When a 6-atom Bi cluster on Si(111), with one CH3 on each top Si atom (lowest form found, unreacted with the surface) is calculated with r2SCAN+rVV10 (remark: this method missed its lab check), the cluster binding energy per atom vs. separated adatoms on the surface (positive = bound) is 1.88 eV, the E_(N−1) + E<sub>1</sub> − E<sub>N</sub> (adsorbed clusters and isolated adatom) is 2.33 eV, the mean adsorption energy per atom relative to free atoms (positive = exothermic) is 2.04 eV, the E_4 + E_2 − E<sub>N</sub> (adsorbed clusters, N the total number of atoms) is 1.42 eV and the E_3 + E_3 − E<sub>N</sub> (adsorbed clusters, N the total number of atoms) is 2.61 eV.